## Ga1 Ni2 Si1 (P4/mmm), (110) facet, 3.9-Å-thick slab
HSE06 hybrid DFT results
vacuum work function: 4.89 eV

## Co2 Ga5 La1 (Immm), (100) facet, 9.9-Å-thick slab
DFT (PBEsol) results
vacuum work function: 4.29 eV

## C1 Nb2 Sb1 (R-3m), (11-20) facet, 9.8-Å-thick slab
BLYP results
vacuum work function: 3.49 eV

## Pt1 Rh4 Ta5 (P4/mmm), (110) facet, 8.0-Å-thick slab
r2SCAN+D3(BJ)+SOC results
vacuum work function: 4.57 eV